Simulation summary

- SbO₂F [Cc, No. 9], interstitial H (Hᵢ), in equilibrium with the phases into which the crystal would decompose: r2SCAN with HSE06 band edges (remark: further charges may be stable) defect formation energy E^f for a mid-gap Fermi level -0.27 eV
- Mg₂ZnP₂ [P3m1, No. 156], P interstitial (Pᵢ), in the growth that favours it most: r2SCAN with HSE06 band edges defect formation energy E^f for a mid-gap Fermi level 1.80 eV